At the r2SCAN level, tetragonal Ru5 V4 Zr1 in P4/mmm shows a density of states within about 0.2 eV of the Fermi level of 1.040 states/eV per atom.

According to HSE06, the (100) surface of tetragonal Ru1 Si2 Ti2 in P4/mbm (d_slab = 12.3 Å) has a density of states within about 0.2 eV of the Fermi level of 0.397 states/eV per atom.